HSE predicts that Zn2GaPN4 [I-4] has a calculated smallest direct gap of 4.461 eV.

HSE gives magnesium lead tin telluride (MgPb2Sn2Te5) [R3m] a calculated smallest direct gap of 0.804 eV.

HSE predicts that the Fe-Co-Rh compound Fe5CoRh2 [I4/mmm] (-2.25% biaxial strain in the (001) plane, other dimensions held) has a magnetic moment of 2.39 μB/atom.

optB88-vdW gives VTi2NbO8 [Cmm2] (on the lattice of VHf2NbO8) a magnetic moment of 0.17 μB/atom.